- TeO<sub>2</sub> [No. 2]: r²SCAN mean longitudinal optical phonon energy 59 meV
- LiNbO3-type ZnSnO3 [R3c]: r²SCAN mean longitudinal optical phonon energy 62 meV
- sulvanite (Cu<sub>3</sub>VS<sub>4</sub>): r²SCAN mean longitudinal optical phonon energy 47 meV
- ZnGaPS [No. 160]: r²SCAN mean longitudinal optical phonon energy 43 meV
- YAgZrS<sub>4</sub> [No. 74]: r²SCAN mean longitudinal optical phonon energy 35 meV
- Ag2TiTeO6 [R3]: r²SCAN mean longitudinal optical phonon energy 56 meV
- MgZn2O3 [Cc]: r²SCAN mean longitudinal optical phonon energy 74 meV
- Zn<sub>2</sub>SnSiN<sub>4</sub> [No. 82]: r²SCAN mean longitudinal optical phonon energy 81 meV
- AgInGeTe<sub>4</sub> [No. 82]: r2SCAN+rVV10 and r2SCAN mean longitudinal optical phonon energy 17 meV
- AgMg<sub>2</sub>InS<sub>4</sub> [No. 121]: r²SCAN mean longitudinal optical phonon energy 42 meV
- Ba2SrS3 [P-3m1]: r2SCAN+rVV10 and r2SCAN mean longitudinal optical phonon energy 33 meV
- BaCuScS<sub>3</sub> [No. 63]: r²SCAN mean longitudinal optical phonon energy 35 meV
- CuScS<sub>2</sub> [No. 156]: r²SCAN mean longitudinal optical phonon energy 39 meV
- Ca<sub>2</sub>TaWN<sub>5</sub> [No. 36]: r²SCAN mean longitudinal optical phonon energy 58 meV
- ordered ZnTe<sub>0.5</sub>S<sub>0.5</sub> [No. 115]: r²SCAN mean longitudinal optical phonon energy 34 meV
- Zn<sub>2</sub>SnGeAs<sub>4</sub> [No. 82]: r²SCAN mean longitudinal optical phonon energy 30 meV